1. monoclinic HfO2 [No. 14], point defect Ir_i, net spin 0 μB at charge +1 and 1 μB at charge 0: r2SCAN meta-GGA (remark: one charge is never the lowest (negative U); the host also self-traps holes; such barriers missed their lab check, and real ones can be far lower) classical capture barrier from the configuration-coordinate curves (hole capture at charge 0) 1.14 eV